Sr2Sn, (001) film, about 10 Å thick, with Ba for the outermost Sr | HISS | ionization energy 2.33 eV
Rb2WBr6 (Fm-3m) | r²SCAN+SOC | calculated VBM–CBM gap 0.00 eV
NbW (Cmmm), (010) slab, 9.1 Å thick | r²SCAN | near-Fermi-level density of states (DOS, window half-width ≈ 0.2 eV) 0.793 states/eV per atom
Ge3Si7Sn2 (Pm), substitutional phosphorus on the germanium site (site 2 of 3), 1 out of 6 | HSE (remark: doubtful: it includes the strain energy of another functional's geometry) | energy of substitution 0.75 eV
Hf3Mo2N8Ti3 (P2/m) | LDA | near-Fermi-level density of states (DOS, window half-width ≈ 0.4 eV) 0.486 states/eV per atom
AlAu3Sr2Zn4 (C222), substitutional silver on the gold site (5-fold site), 1 out of 9 | HSE (remark: doubtful: the cells may differ in a second way, such as a distortion that only some of them made, so their differences needn't come from the stated change) | energy of substitution 0.80 eV
Bi2GeTeY4 (P2/m) | HISS | near-Fermi-level density of states (DOS, window half-width ≈ 0.4 eV) 0.124 states/eV per atom
AgCu3In (P-1) | LDA | near-Fermi-level density of states (DOS, window half-width ≈ 0.2 eV) 0.276 states/eV per atom
Cd4Hg2Se5Te (Cm) | PET-MAD-S 1.6 (machine-learned potential) | compression modulus 45 GPa
AgF5Mg2 (Cmcm), neutral oxygen interstitial, 48-atom cell, μ_i = μ_i(pure element) | HSE (remark: doubtful) | formation energy 2.92 eV
Ti6RuCu5 (Cmm2), (010) surface, 6.5 Å film | HSE | near-Fermi-level density of states (DOS, window half-width ≈ 0.2 eV) 0.486 states/eV per atom
Te3TiZr (P2_1/m), (010) slab, 3.8 Å thick | LDA | electron work function 4.72 eV
CoIr2Ru3 (P-3m1), (10-10) slab, 6.9 Å thick | r²SCAN+rVV10 (remark: doubtful: it includes the strain energy of another functional's geometry) | surface energy γ 3.31 J m⁻²
CoNi2Al2 (R-3m) | MACE-MPA-0 (machine-learned potential) | frequency of the lowest Γ-point optical mode (negative values denote imaginary frequencies) 85.67 cm^-1
antiferrodistortive O3SrTi, substitutional silver on the titanium site, 1 out of 8 | r²SCAN | a-axis lattice constant 5.539 Å | lattice parameter c 7.856 Å | ⟨d⟩ from the doped site to its 6 NNs 2.038 Å | ΔV_atom/V_atom 1.115 %
NbV2B6 (R-3m) | r²SCAN | mean atomic volume 8.3 Å^3/atom
CSi8Sn (P1) | r²SCAN | a-axis lattice constant 3.744 Å | unit-cell parameter b 5.349 Å | lattice parameter c 10.06 Å
MgPb2Se5Sn2 (Imm2), neutral missing tin atom (site 2 of 2), calculated in a cell of 30 atoms | HSE | calculated widest band gap in the vicinity of the Fermi level 0.540 eV | calculated highest occupied to lowest unoccupied eigenvalue gap 0.059 eV
F7SrTa (P2_1/m), (010) slab, 14.4 Å thick | r²SCAN | surface energy γ 0.31 J m⁻²
Pd5SnGe (P4/mmm), neutral Pd vacancy (12-fold site), 28-atom cell | BEEF-vdW | near-Fermi-level density of states (DOS, window half-width ≈ 0.4 eV) 0.262 states/eV per atom
As2Mg2Pd3 (C2/m), (010) slab, 9.2 Å thick | r²SCAN | average distance from each atom to its closest neighbor 2.530 Å | distance between the top and bottom atomic planes of the slab 7.696 Å | min. internuclear distance 2.430 Å
AlInN3Y (P2_1), neutral aluminum on the yttrium site, 36-atom cell, μ_i = μ_i(pure element) | HSE | formation energy 1.37 eV
AlLa2Si (Amm2), neutral missing lanthanum atom (next to 3 Al and 4 Si), calculated in a cell of 48 atoms | LDA | near-Fermi-level density of states (DOS, window half-width ≈ 0.4 eV) 0.857 states/eV per atom
As2NNi2Sr2 (P-1) | HISS | near-Fermi-level density of states (DOS, window half-width ≈ 0.4 eV) 0.407 states/eV per atom